* BiSbSe$_3$, 2D sheet: PBEsol ionization energy 5.62 eV
* Ga$_2$TeSe, 2D sheet: LDA (remark: doubtful) ionization energy 5.40 eV
* GeCrTe$_3$, 2D sheet: PBE ionization energy 4.96 eV
* HfSnS4, sheet: r²SCAN ionization energy 6.94 eV
* Bi$_2$Te$_3$, 2D sheet: PBEsol+D3 ionization energy 5.33 eV
* W$_2$S$_3$Se, 2D sheet, fixed Re$_2$S$_3$Se cell: PBEsol (remark: doubtful) ionization energy 5.70 eV
* Sn2S3Se, sheet: LDA (remark: doubtful) ionization energy 6.06 eV
* Ge$_2$NCl, 2D sheet: HSE06@PBE ionization energy 4.98 eV
* Hf$_4$P$_2$Se$_3$OCl$_2$, 2D sheet: r²SCAN (remark: doubtful) ionization energy 5.39 eV
* WSe$_2$, 2D sheet: LDA ionization energy 5.35 eV
* SnGe$_3$Se$_4$, 2D sheet, in-plane strain: +0.8%, biaxial: rSCAN (remark: doubtful: it relaxed to a cell whose proportions differ from the given one's by over 8%) ionization energy 5.02 eV
* Sc$_2$Te$_3$, 2D sheet, uniaxial strain of +2% parallel to the shortest primitive vector, no Poisson relaxation: PBE ionization energy 5.35 eV
* GeBi$_2$S$_2$Te$_2$, 2D sheet, uniaxial strain of +1.6% in the sheet plane, transverse to the shortest primitive vector: WC (remark: doubtful) ionization energy 5.46 eV
* WSSe, sheet, -1.5% biaxial strain in its plane: PBE (remark: doubtful) ionization energy 5.72 eV
* Bi5SbSeTe8, sheet, +1.5% uniaxial strain along a shortest lattice vector, other dimensions held: PBE0@PBE ionization energy 5.85 eV
* BiSbTe$_3$, 2D sheet: r²SCAN+D3(BJ) ionization energy 5.38 eV
* As$_2$Te$_3$, 2D sheet, in-plane strain: +4.8%, biaxial: PBE+D3(BJ) ionization energy 5.03 eV
* Bi$_3$SbSe$_6$, 2D sheet: PBEsol ionization energy 5.76 eV
* VS$_2$, 2D sheet, uniaxial strain of +1.5% parallel to the shortest primitive vector, no Poisson relaxation: PBE ionization energy 5.85 eV
* ZrSnS$_4$, 2D sheet: r²SCAN ionization energy 6.85 eV
* GaTe, 2D sheet: PBE ionization energy 5.30 eV
* WSeTe, sheet: HSE06@PBE (remark: doubtful) ionization energy 5.46 eV
* Sn$_2$Ge$_2$SSe$_3$, 2D sheet: rev-vdW-DF2 (remark: doubtful) ionization energy 4.27 eV
* WMoS$_4$, 2D sheet, in-plane strain: -1%, biaxial: HSE06@PBE ionization energy 5.96 eV
* GeSe, sheet, +2% uniaxial strain in its plane, at right angles to a shortest lattice vector, other dimensions held: r²SCAN ionization energy 4.41 eV
* Mg2PBr, sheet: PBEsol (remark: doubtful) ionization energy 4.40 eV
* SnO, 2D sheet: LDA ionization energy 5.70 eV
* GeSb$_2$Te$_4$, 2D sheet: PBE ionization energy 4.94 eV
* ZrSSe, sheet: HSE06@PBE ionization energy 6.14 eV
* Sb2Te3, sheet, +3% biaxial strain in its plane: r²SCAN+D3(BJ) ionization energy 5.22 eV
* GaGe$_2$SbS$_5$, 2D sheet: PBE (remark: doubtful) ionization energy 5.17 eV
* MoSSe, 2D sheet: PBE (remark: doubtful) ionization energy 5.90 eV